Crystal  Symmetry  System  Theory  Result
TaW2  Fmmm  -  GGA-PBE  DOS within ~0.4 eV of E_F 0.496 states/eV per atom
ordered Hf0.5Zr0.5H2  C2/m, No. 12  (010) face, 7.0 Å film  GGA-PBEsol  DOS within ~0.2 eV of E_F 0.364 states/eV per atom